Computed values

compound; symmetry; system; method; remark; result
MoNb3S4Se4; Pm, monoclinic; -; r2SCAN+rVV10; doubtful; electronic density of states near the Fermi level (within about 0.4 eV) 0.539 states/eV per atom
CaNaO2; P4/mmm; -; PBE+D4; doubtful; "electronic density of states near the Fermi level (within about 0.4 eV) 1.069 states/eV per atom; max. Γ phonon freq. (computed cell) 458.4 cm-1"
Nb2TaC3; C2/m, monoclinic; -; DFT (PBEsol); -; electronic density of states near the Fermi level (within about 0.4 eV) 0.435 states/eV per atom
NbSn3Se8; P-6m2; -1.2% uniaxial strain along [11-20]; rev-vdW-DF2; -; electronic density of states near the Fermi level (within about 0.4 eV) 0.505 states/eV per atom